First-principles data

Task: estimate the r²SCAN result for the (10-11) surface plane of Y2Hf2Ir3 (R-3m, no. 166) (3.9 Å slab).
Answer: density of states within about 0.2 eV of the Fermi level 0.856 states/eV per atom

Task: estimate the WC result for Y2RhSi2 (C2/m).
Answer: density of states within about 0.2 eV of the Fermi level 0.671 states/eV per atom

Task: estimate the r²SCAN+rVV10+SOC result for the (110) surface plane of Hf2RhZn (P4/mmm, no. 123) (11.6 Å slab) (remark: doubtful: it includes the strain energy of another functional's geometry).
Answer: surface energy 2.1 J/m²

Q: What does HSE give for a v_Ni^× center in MoNiB2 (Pnma, no. 62) (supercell size: 32 atoms)?
A: The density of states within about 0.4 eV of the Fermi level is 0.206 states/eV per atom.

Task: estimate the HSE result for K6AsBi (P-6m2, no. 187).
Answer: lattice constant a 6.008 Å, lattice constant c 10.64 Å, density 2.588 g/cm³, mean distance to the nearest neighbour 3.447 Å and mean distance from K to its 3 nearest neighbours 3.599 Å

Task: estimate the MACE-MPA-0 (machine-learned potential) result for Ge2Te2S (Cmc21, no. 36).
Answer: lowest optical phonon at the zone centre (negative if imaginary) 27.92 cm⁻¹

Q: What does GGA-PBEsol give for the (101) surface of Nb2Co (I4/mcm) (5.7 Å film)?
A: The surface energy is 2.8 J/m².

Task: estimate the r²SCAN result for PtPd5 (P-6m2, no. 187).
Answer: volume 15 Å³ per atom

Task: estimate the PBEsol+SOC result for vanadium incorporated on the tin sublattice in 2H-stannic sulfide (P-3m1, no. 164) (1 in every 9 substituted) (remark: doubtful).
Answer: net spin moment of the cell 0.998 μB

Q: What does optPBE-vdW give for the (10-11) surface plane of Ca4Ag2Ga (R-3m, no. 166) (8.8 Å slab) (remark: doubtful: it includes the strain energy of another functional's geometry)?
A: The surface energy is 0.7 J/m².

Q: What does LDA give for the (100) surface plane of TlGaSe2 (thallium gallium selenide) (I4/mcm, no. 140) (11.9 Å slab)?
A: The electron affinity is 5.3 eV.

Task: estimate the PET-OMat-S (machine-learned potential) result for YCuC (P42/mmc, no. 131).
Answer: volume 16 Å³ per atom

Q: What does GGA-PBEsol give for Ba4Li3AgCu4As8 (I-42m, no. 121)?
A: The bulk modulus is 63 GPa.

Q: What does HSE give for the (11-20) surface plane of Co3Ni2Ag (P-6m2, no. 187) (5.1 Å slab) (remark: doubtful: it includes the strain energy of another functional's geometry)?
A: The surface energy is 1.3 J/m².

Q: What does PET-OMat-S (machine-learned potential) give for YbPdZn (Pnma, no. 62) (remark: doubtful: it relaxed to a cell whose proportions differ from the given one's by over 8%)?
A: The formation energy is -0.8 eV per atom.

Q: What does GGA-PBEsol give for a Na_In center in D019 Ni3In (1 in every 6 substituted)?
A: The lattice constant a is 5.276 Å, the lattice constant c is 4.154 Å, the mean distance from the doped site to its 12 nearest neighbours is 2.656 Å and the change in volume per atom is 0.129 %.

Task: estimate the rVV10 result for a Cl_Te center in tetradymite-type Sb2SeTe2 (1 in every 14 substituted) (remark: doubtful).
Answer: substitution energy -0.7 eV

Task: estimate the HISS result for RuZnSn4 (I4/mcm, no. 140) (remark: doubtful: the k-mesh, or the interpolation on it, may be too coarse).
Answer: density of states within about 0.4 eV of the Fermi level 0.186 states/eV per atom

Task: estimate the r²SCAN result for a Ge_Tl center in Pd3TlH (Pm-3m, no. 221) (1 in every 7 substituted).
Answer: lattice constant a 4.077 Å, mean distance from the doped site to its 12 nearest neighbours 2.819 Å and change in volume per atom -1.408 %

Task: estimate the r²SCAN+rVV10+SOC result for the (100) surface plane of Nb3Ru4Cu (I4/mmm, no. 139) (8.8 Å slab).
Answer: density of states within about 0.2 eV of the Fermi level 0.643 states/eV per atom

Q: What does AM05 give for the (010) surface plane of AuZn5 (P21/m, no. 11) (16.0 Å slab)?
A: The work function is 3.7 eV.

Task: estimate the r²SCAN result for a v_Ta^× center (site 2 of 2) in Hf3Ta4C7 (C2/m, no. 12) (relative to the pure elements, supercell of 42 atoms).
Answer: formation energy 4.3 eV

Task: estimate the BEEF-vdW result for a Bi_Sn center in HfSnS2Se2 (P-3m1, no. 164) (1 in every 4 substituted) (remark: doubtful).
Answer: net spin moment of the cell 0.313 μB and largest spin moment on one atom 0.031 μB

Q: What does GGA-PBEsol give for the (001) surface plane of Co2Pt (I41/amd, no. 141) (5.5 Å slab)?
A: The work function is 5.2 eV.

Task: estimate the r²SCAN result for As substituting for Ge (4-fold site) in La2Au4GaGe3 (C222) (1 in 9).
Answer: substitution energy 0.0 eV

Q: What does GGA-PBEsol give for a v_Mn^× center (site 1 of 2) in Mn2Ni (Pnma, no. 62) (supercell size: 24 atoms) (remark: doubtful)?
A: The density of states within about 0.4 eV of the Fermi level is 1.020 states/eV per atom, the spin polarisation near the Fermi level is 3.10 %, the net spin moment of the cell is 9.092 μB and the largest spin moment on one atom is 2.677 μB.

Task: estimate the HSE03 result for the (010) surface plane of monoclinic indium orthoniobate (17.4 Å slab).
Answer: ionization potential 7.8 eV

Task: estimate the r²SCAN result for the (001) surface plane of LiO2 (lithium superoxide) (Pa-3, no. 205) (7.2 Å slab) (remark: doubtful).
Answer: shortest distance between two atoms 1.318 Å

Task: estimate the HSE result for the (010) surface plane of MgY2Te4 (C2/m, no. 12) (4.3 Å slab).
Answer: calculated smallest direct gap 2.921 eV

Task: estimate the r²SCAN result for MnRh5In4 (P4/mmm, no. 123).
Answer: volume 16 Å³ per atom

Task: estimate the GAM result for IrPtCo6Ni2 (Pm).
Answer: net magnetic moment 1.3 μB per atom

Q: What does r²SCAN+rVV10 give for Cd substituting for Pb (3-fold site) in Pb3O4 (P42/mbc) (1 in 12)?
A: The substitution energy is 0.6 eV.